Calculated properties

| Compound | Symmetry | Functional | Net moment [μB/atom] |
|---|---|---|---|
| Sn<sub>9</sub>Cu<sub>8</sub>NiMg<sub>9</sub> | I-4m2 | r2SCAN meta-GGA | 0.00 |
| SnN<sub>2</sub>H<sub>4</sub>F<sub>2</sub> | C2/m | HSE06+D3 | 0.00 |
| TiGePo | P4/nmm | r2SCAN meta-GGA | 0.00 |
| In<sub>3</sub>Pt<sub>2</sub>Pd | Cmmm | r2SCAN+rVV10 | 0.00 |
| Bi<sub>2</sub>PdRuTh<sub>2</sub> | P-4m2 | r2SCAN+rVV10 | 0.00 |
| AuTlAs2 | C2/m | DFT (PBEsol) | 0.00 |
| Hf<sub>2</sub>NH<sub>2</sub> | P-3m1 | r2SCAN meta-GGA | 0.00 |
| RhCaAsF | P4/nmm | r2SCAN meta-GGA | 0.00 |